a single Cu adatom on one layer of pseudomorphic Cu on Mo(110) by DFT (PBEsol) (remark: not checked against measurements; it's partly embedded in the top layer; the added element's arrangement is assumed) -> surface migration energy by the hopping mechanism, easiest direction 0.428 eV, E_a for exchange with a surface atom 0.139 eV